Calculated properties

formula; system; functional; remark; mean internuclear distance r of the bonds taking part in the stretch [Å]; Cartesian interatomic force constant along the bond [eV/Å²]
clean Si(001)-2×1; "band of the symmetric Si-Cl stretch of Cl bonded to Si (mixed with the motion of the slab's own bonds; Si-Si stretch of Si bonded to three Cl and Si; one mode per cell) at the reacting site after the step SiHCl3(g) → SiCl3* + H* (at the two atoms of one dimer (bare Si and bare Si)), 2.4 nm² cell"; r²SCAN+rVV10; the product may have lower forms; 2.050; 14.4